Simulation summary

compound, space group, system, theory, result
perovskite-type ScRh3B, -, "neutral interstitial Rh, 35-site supercell", r2SCAN, mean density of states in a window of roughly ±0.4 eV centred on E_F 0.539 states/eV per atom
monoclinic Sr2CaPbSe4, P2/m, -, MACE-MPA-0 (machine-learned potential), formation enthalpy -1.7 eV per atom
tetragonal V5S4, I4/m, "P substituting for S, 1-in-12 replacement", r2SCAN, cell length a 8.937 angstrom; c-axis lattice parameter 3.169 angstrom; average distance from the dopant site to its 6 nearest neighbors 2.405 angstrom; change in average atomic volume 0.203 %
Sr2ZnSi2O7, P-421m, "Sb substituting for Zn, 1 in 4", HSE06, cell length a 8.197 angstrom; c-axis lattice parameter 5.165 angstrom; average distance from the dopant site to its 4 nearest neighbors 2.223 angstrom; change in average atomic volume 4.175 %
orthorhombic Rb2NiS2, Immm, "As substituting for S, dopant: As, 25%", PBEsol+DMFT, largest long-lived d-shell local moment in the paramagnetic state 0.166 μ_B; largest instantaneous d-shell magnetic moment 0.930 μ_B
Rh2CoAl, Fm-3m, -, PBEsol, elastic constant C12 195.4 GPa; elastic constant C44 120.2 GPa; maximum spin magnetic moment on a single atom 1.982 μ_B; ν_H 0.340; polycrystalline longitudinal sound velocity 5.934 km s⁻¹; transverse acoustic velocity v_T in polycrystalline form 2.924 km s⁻¹
rhombohedral Ca4Ag2Ga(0001) surface, R-3m, slab thickness = 8.3 Å, r2SCAN, mean NN distance 3.086 angstrom; separation of the film's two opposite outermost atomic planes 6.261 angstrom; closest atom–atom distance 3.053 angstrom
trigonal Ge2As2Te5, P-3m1, "Pd substituting for Ge, dopant: Pd, 25%", optB88-vdW, calculated HOMO-LUMO gap 0.000 eV
CsKS, P4/nmm, "(100) surface, 15.1 Å film", HSEsol, calculated minimum direct band gap 2.587 eV
hexagonal La3Pd2CuIn3(10-10) surface, P-62m, slab thickness = 19.7 Å, PET-OMAD-S (machine-learned potential), surface formation energy 1.0 J m-2
hexagonal KPb2C2O6F, P63/mmc, "nanosheet, 1L nanosheet", r2SCAN+D3(BJ), energy of cleavage 0.6 J m-2
trigonal Ti4CP2N, P-3m1, -, LDA, mean density of states in a window of roughly ±0.4 eV centred on E_F 0.449 states/eV per atom